Compound & System & Functional & Remark & Electronic energy of reaction [eV] & Reaction Gibbs energy at 200 °C with all gaseous species at partial pressures of 1 bar [eV] & Reaction Gibbs energy at 300 °C with all gaseous species at partial pressures of 1 bar [eV] & Reaction Gibbs energy at 400 °C with all gaseous species at partial pressures of 1 bar [eV] \\
\hline
the reaction Ti(CH3)2Cp2(g) + 7 AlH3(N(CH3)3)(g) → Al3Ti(s) + 2 AlCp(g) + 2 AlH2(CH3)(g) + 7 N(CH3)3(g) + 17/2 H2(g) & - & r²SCAN+rVV10//rev-vdW-DF2 & this method missed its lab check, putting depositions too far uphill & 4.71 & -3.19 & -4.70 & -6.21 \\
reaction 2 Ru(dmbd)(CO)3(g) + 3 SiH4(g) → Ru2Si3(s) + 4 CH3CCH(g) + 6 CO(g) + 8 H2(g) & dmbd: 2,3-dimethylbutadiene & optB88-vdW//rev-vdW-DF2 & this method missed its lab check, putting depositions too far uphill & 10.02 & 0.16 & -1.63 & -3.43 \\
reaction Ni(acac)2(g) + Si2H6(g) → NiSi2(s) + 3 C2H2(g) + 4 CO(g) + 7 H2(g) & acac: acetylacetonate & RPBE//rev-vdW-DF2 & this method missed its lab check, putting depositions too far uphill & 10.55 & 1.09 & -0.57 & -2.24 \\
reaction 1/2 [ScCl3]2(g) + 3 [AlI3]2(g) + 6 H2(g) → Al3Sc(s) + 3 AlClI2(g) + 12 HI(g) & - & rev-vdW-DF2 & this method missed its lab check, putting depositions too far uphill & 14.31 & 9.78 & 8.95 & 8.13 \\
decomposition of RuCl4(g) into Ru(s) and 2 Cl2(g) & - & optB88-vdW//rev-vdW-DF2 & this method missed its lab check, putting depositions too far uphill & 1.71 & 1.19 & 1.09 & 1.00 \\
the reaction Ir(EtCp)(chd)(g) + 9/2 CH3CH(CH3)OH(g) → Ir(s) + 9/2 CH3C(CH3)O(g) + 13/2 C2H4(g) & chd: 1,3-cyclohexadiene & rev-vdW-DF2 & this method missed its lab check, putting depositions too far uphill & 4.42 & -1.15 & -2.16 & -3.17 \\
deposition of solid Mo from gaseous MoO$_{2}$Cl$_{2}$ and CH$_{3}$OH by MoO$_{2}$Cl$_{2}$ + 3 CH$_{3}$OH → Mo + 3 HCHO + 2 HCl + 2 H$_{2}$O, with all other species gaseous & - & r²SCAN+rVV10//rev-vdW-DF2 & this method missed its lab check, putting depositions too far uphill & 4.31 & 1.96 & 1.56 & 1.16 \\
reaction 3 Rh(CH2CHCH2)(CO)2(g) + 4 SiH3CH3(g) → Rh3Si4(s) + 13/3 CH3CHCH2(g) + 6 CO(g) + 13/2 H2(g) & - & r²SCAN+rVV10//rev-vdW-DF2 & this method missed its lab check, putting depositions too far uphill & -0.61 & -6.87 & -8.05 & -9.23 \\
reaction CoCp(CO)2(g) + 2 SiH4(g) → CoSi2(s) + 5/2 C2H2(g) + 2 CO(g) + 4 H2(g) & - & RPBE//rev-vdW-DF2 & this method missed its lab check, putting depositions too far uphill & 5.07 & 1.08 & 0.34 & -0.40 \\
the reaction 19/6 NiAl(s) + NiCl2(g) → 5/6 Ni5Al3(s) + 1/3 [AlCl3]2(g) & - & optB88-vdW//rev-vdW-DF2 & this method missed its lab check, putting depositions too far uphill & -3.54 & -2.88 & -2.75 & -2.62 \\
reaction 3 MoO2Cl2(g) + 5 Si2Cl6(g) + 6 H2(g) → Mo3Si(s) + 9 SiCl4(g) + 6 H2O(g) & - & optB88-vdW//rev-vdW-DF2 & this method missed its lab check, putting depositions too far uphill & -3.42 & -2.90 & -2.98 & -3.03 \\
reaction 2 Co(acac)2(g) + 1/2 Si2Cl6(g) + 31/2 H2(g) → Co2Si(s) + 10 C2H4(g) + 3 HCl(g) + 8 H2O(g) & acac: acetylacetonate & RPBE//rev-vdW-DF2 & this method missed its lab check, putting depositions too far uphill & -1.04 & -3.56 & -4.42 & -5.23 \\
reaction Ti(N(CH3)2)4(g) + 2 SiCl4(g) + 2 H2(g) → TiSi2(s) + 4 CH3NCH2(g) + 8 HCl(g) & - & r²SCAN+rVV10//rev-vdW-DF2 & this method missed its lab check, putting depositions too far uphill & 11.89 & 6.26 & 5.22 & 4.18 \\
reaction 1/2 [RhCl(CO)2]2(g) → Rh(s) + 1/2 Cl2(g) + 2 CO(g) & - & optB88-vdW//rev-vdW-DF2 & this method missed its lab check, putting depositions too far uphill & 2.46 & 1.02 & 0.75 & 0.48 \\
reaction 1/2 [Cu(Me-amd)]2(g) + 3 Al(CH3)3(g) → CuAl2(s) + Al(Me-amd)(CH3)2(g) + 7 CH3(g) & Me-amd: N,N'-dimethylacetamidinate & r²SCAN+rVV10//rev-vdW-DF2 & this method missed its lab check, putting depositions too far uphill & 8.64 & 5.20 & 4.60 & 4.00 \\
reaction 2 RuSi(s) + RuO4(g) → 2 SiO2(s) + 3 Ru(s) & - & optB88-vdW//rev-vdW-DF2 & this method missed its lab check, putting depositions too far uphill & -12.42 & -11.20 & -10.97 & -10.75 \\
reaction 10 Al(CH3)2Cl(g) + TiF4(g) + 7/2 H2(g) → TiAl(s) + 4 Al(CH3)2F(g) + 5 Al(CH3)Cl2(g) + 7 CH4(g) & - & RPBE//rev-vdW-DF2 & this method missed its lab check, putting depositions too far uphill & -4.57 & -4.20 & -4.23 & -4.25 \\
reaction Al(CH3CH(CH2)CH3)3(g) + Co(EtCp)2(g) → CoAl(s) + 2 cyclo[C(CHCH3)CHCHCHCH](g) + CH3CH(CH3)CH3(g) + 2 CH3C(CH2)CH3(g) + 3/2 H2(g) & - & RPBE//rev-vdW-DF2 & this method missed its lab check, putting depositions too far uphill & 0.46 & -3.22 & -3.89 & -4.55 \\
reaction TiBr4(g) + 1/2 H2(g) + NH3(g) → TiN(s) + 4 HBr(g) & - & optB88-vdW//rev-vdW-DF2 & this method missed its lab check, putting depositions too far uphill & 2.07 & 0.90 & 0.72 & 0.55 \\
reaction 13 CoSi2(s) + Co(acac)2(g) → 14 CoSi(s) + 2 SiO2(s) + 10 SiC(s) + 7 H2(g) & acac: acetylacetonate & optB88-vdW//rev-vdW-DF2 & this method missed its lab check, putting depositions too far uphill & -13.88 & -17.47 & -17.92 & -18.35 \\
the reaction 8/7 MoSi2(s) + MoI4(g) → 3/7 Mo5Si3(s) + SiI4(g) & - & r²SCAN+rVV10//rev-vdW-DF2 & this method missed its lab check, putting depositions too far uphill & -0.94 & -0.85 & -0.83 & -0.81 \\
the reaction TaCp(CO)4(g) + 3/2 [AlCl3]2(g) + 5 H2(g) → Al3Ta(s) + CpH(g) + 4 CO(g) + 9 HCl(g) & - & rev-vdW-DF2 & this method missed its lab check, putting depositions too far uphill & 13.67 & 8.88 & 7.93 & 6.99 \\
the reaction Nb(N(CH3)2)5(g) + 2 SiH4(g) → NbSi2(s) + 5 HCN(g) + 13/2 H2(g) + 5 CH4(g) & - & rev-vdW-DF2 & this method missed its lab check, putting depositions too far uphill & 5.05 & -5.27 & -7.13 & -9.00 \\
the reaction 8 Al3Sc(s) + Sc(MeCp)3(g) → 6 Al4C3(s) + 9 ScH2(s) + 3/2 H2(g) & - & optB88-vdW//rev-vdW-DF2 & this method missed its lab check, putting depositions too far uphill & -13.68 & -14.34 & -13.97 & -13.62 \\